{"compound": "dried amorphous SiO2, with strained, exposed Si and 1.4 free OH per nm²", "system": "reaction O-H* + InMe3 → O-InMe2* + CH4 (first ligand exchange), 1.45 nm² cell", "method": "transition-state theory on HSE06-D3(BJ)//r2SCAN+rVV10 with a CCSD(T) cluster correction", "remark": "r2SCAN+rVV10 missed its lab check on barriers; may bind too strongly, as part of the slab is held; one patch of a glass that a learned potential made", "log10 of the rate constant (s⁻¹) for reaction from the adsorbed state at 100 °C": 4.3, "log10 of the rate constant (s⁻¹) for reaction from the adsorbed state at 200 °C": 5.9, "log10 of the rate constant (s⁻¹) for reaction from the adsorbed state at 300 °C": 7.0, "log10 of the rate constant (s⁻¹) for reaction from the adsorbed state at 400 °C": 7.7}